Crystal; System; Functional; Remark; E_seg relative to a substitutional site in bulk CoSi₂ (negative if bound) [eV]
Ag substituting for Si at the Σ11 (113)[1-10] symmetric tilt grain boundary in fluorite CoSi2; substituting for Si 1.6 Å from the boundary plane, one solute atom per 0.94 nm²; r²SCAN; not checked against measurements; -1.09